{"compound": "SiMe3(OMe) adsorbed on α-cristobalite SiO2(101) with 4.9 single silanols per nm²", "system": "coverage 0.61 per nm², intact", "method": "RPA+rSE@PBEsol//r2SCAN+rVV10", "remark": "not checked against measurements", "adsorption energy (negative if bound) [eV]": -0.79}